First-principles data

Hg0.125Zn0.5Mg0.375S0.375Se0.625/Hg0.1875Mg0.8125S0.6875Se0.3125 interface grown on GaAs(001) by HSE06 + SOC → conduction band offset of Hg0.1875Mg0.8125S0.6875Se0.3125 with respect to Hg0.125Zn0.5Mg0.375S0.375Se0.625 -0.041 eV, valence band offset of Hg0.125Zn0.5Mg0.375S0.375Se0.625 with respect to Hg0.1875Mg0.8125S0.6875Se0.3125 0.429 eV, computed Eg(Hg0.125Zn0.5Mg0.375S0.375Se0.625) 2.380 eV, computed Eg(Hg0.1875Mg0.8125S0.6875Se0.3125) 2.768 eV
Si0.9375Ge0.0625/Si0.8125Ge0.1875 on Si0.9375Ge0.0625(001) by HSE06 + SOC → conduction band offset of Si0.8125Ge0.1875 with respect to Si0.9375Ge0.0625 0.046 eV, valence band offset of Si0.9375Ge0.0625 with respect to Si0.8125Ge0.1875 -0.131 eV, computed Eg(Si0.9375Ge0.0625) 1.094 eV, computed Eg(Si0.8125Ge0.1875) 1.010 eV